## tetragonal Fe4Rh5Cu (space group P4/mmm)
r²SCAN results
ΔEf: -0.21 eV/atom

## orthorhombic CsMgH3
r²SCAN results
energy above the convex hull: 0.0 meV per atom
cohesive energy: 2.22 eV/atom
density: 3.07 g/cm3